First-principles data

Q: What does r2SCAN meta-GGA give for a Ga atom (bonded to 5 O; 2.45 Å from the defect) at interstitial H (charge -1; as a hydroxyl; nearest metals Ga at 2.4 Å, Ga at 2.5 Å, In at 2.5 Å, Ga at 3.3 Å and Ga at 3.5 Å) in In-Ga-Zn oxide (amorphous, 1:4:1 metal atomic ratio) (remark: not checked against measurements; a learned potential made the glass; the structure isn't a minimum in HSE06; metals trap two of the electrons, and in HSE06 such forms are almost never as stable as charge +1; includes a lasting rearrangement of the glass; without the cell's charged background, about 0.2 eV higher per unit of positive charge; with the core hole its sign may differ)?
A: The initial-state Ga 1s binding-energy shift (relative to its element's mean in the defect-free film) is 0.05 eV and the initial-state Ga 1s binding-energy shift (relative to the same atom without the defect) is 0.27 eV.

Q: What does r2SCAN meta-GGA give for a Ga atom (bonded to 4 O; 3.62 Å from the defect) at an O vacancy (charge +2; the missing O was bonded to 3 Ga; nearest metals Ga at 2.0 Å, Ga at 2.1 Å, Ga at 2.7 Å, Ga at 2.9 Å and Ga at 3.3 Å) in a-Ga-Zn-O (cation ratio Ga:Zn = 5:1) (remark: not checked against measurements; a learned potential made the glass; includes a lasting rearrangement of the glass; without the cell's charged background, about 0.2 eV higher per unit of positive charge; with the core hole its sign may differ)?
A: The initial-state Ga 1s binding-energy shift (relative to its element's mean in the defect-free film) is 0.03 eV and the initial-state Ga 1s binding-energy shift (relative to the same atom without the defect) is -0.05 eV.